DFT results

Within HSE06, LaAgSeS in R-3m is found to have a calculated least direct gap of 2.63 eV and a calculated band gap with spin-orbit coupling of 2.54 eV.
Within r²SCAN+rVV10, La1 S6 Sr2 U1 in P21/c is found to have a calculated least direct gap of 1.45 eV and a calculated band gap with spin-orbit coupling of 1.22 eV.